At the TM level, Zr5CN4 (space group P-6m2) shows an average DOS within approximately ±0.2 eV of the Fermi level of 0.647 states/eV per atom.
At the r2SCAN level, IrCo$_{2}$Si$_{3}$ (space group P4/mmm) shows an average DOS within approximately ±0.2 eV of the Fermi level of 0.629 states/eV per atom.
At the r2SCAN level, VPdSi (space group P6$_{3}$mc) (with the lattice vectors of VCoSi) shows an average DOS within approximately ±0.2 eV of the Fermi level of 0.946 states/eV per atom.
At the HSE06 level, purple plague (AuAl$_{2}$) (space group Fm$\bar{3}$m) ((001) biaxial strain, ε$_{∥}$ = +2.4%, ε$_{⊥}$ = 0) shows an average DOS within approximately ±0.2 eV of the Fermi level of 0.271 states/eV per atom, a Fermi-surface average of v$_{F}$ of 12.39 10⁵ m/s, a strain energy of 14.52 meV per atom and a direction-averaged in-plane stress σ$_{ip}$ (positive for tension) of 5.128 GPa.